Computed values

Q: What does r2SCAN+rVV10 give for the band of the symmetric N-C stretch of CH3 bonded to N (the higher in wavenumber of 2 such; 2 modes per cell) at the reacting site after the step Al-O-H* + Hf(NMe2)4 → Al-O-Hf(NMe2)3* + HNMe2 (earlier: AlMe3 monomer binds at O-H and loses Me as CH4, then H2O replaces the grafted group's Me with OH, releasing CH4 (twice)) on α-cristobalite SiO2(101) with 4.9 single silanols per nm² (1.6 nm² cell) (remark: the product may have lower forms)?
A: The average length of the bonds undergoing the stretching vibration is 1.450 angstrom, the Cartesian interatomic force constant along the bond is 20.4 eV/Å² and the portion of the band attributable to the stated motion is 60 %.